According to GGA-PBE, a 2D sheet of PtMoTe₄ has a DOS within ~0.2 eV of E_F of 0.668 states/eV per atom, a spin polarization near E_F of -5.17 % and a maximum spin magnetic moment on a single atom of 0.559 μ_B.
At the GGA-PBEsol level, B2 PtMn (Pm-3m) (remark: not the ground state) shows a magnetic moment per atom of 2.2 μB per atom.
At the GGA-PBE level, indium monotelluride (InTe) (#221) (remark: doubtful) shows a DOS within ~0.2 eV of E_F of 0.553 states/eV per atom.
According to TASK, InGaAlP₃ (#156) (+1% biaxial strain in the (0001) plane) has a direction-averaged hole mass m_h (harmonic mean) of 0.301 m₀.
At the PBEsol0 level, Bi2S3 (R-3m) (+1.5% biaxial strain in the (0001) plane) shows a calculated electronic band gap of 1.8 eV. As measured, unstrained Bi2S3 (phase not stated) has a band gap of 1.3 eV (direct, approximate).
According to GW (G₀W₀@PBE), α-TeO2 (P41212) has a calculated electronic band gap of 3.9 eV. When TeO2 (P41212) is measured, the optical gap is 3.75 eV (α).
According to r2SCAN meta-GGA, K₄CdP₂ (#166) (+1.6% uniaxial strain along [11-20]) has a wavenumber of the lowest-lying optical phonon at the Brillouin zone centre (negative if imaginary) of 51.19 cm-1.
At the MACE-MPA-0 (machine-learned potential) level, ordered TiSi₀.₆₂₅Ge₀.₃₇₅ (#12) (remark: doubtful) shows an E_form of -0.5 eV/atom.
According to GGA-PBE, rock salt scandium nitride (#225) has a G_H of 155.0 GPa, a polycrystalline Young's modulus (Hill) of 369.1 GPa, an elastic tensor component C11 of 386.8 GPa, an elastic tensor component C12 of 105.0 GPa, an elastic tensor component C44 of 165.2 GPa and a polycrystalline Poisson's ratio ν (Hill average) of 0.191.
According to DFT-LDA, ordered In₀.₅Sc₀.₅N (#123) (remark: doubtful) has a direction-averaged hole mass m_h (harmonic mean) of 0.498 m₀.
At the GGA-PBEsol level, YScIn₂N₄ (#47) (remark: without LO-TO splitting) shows a highest optical phonon frequency at Γ of 566 cm-1.
At the r2SCAN meta-GGA level, LiFeHf2O6 (Pmm2) (at 8 GPa) shows a magnetic moment per atom of 0.5 μB per atom.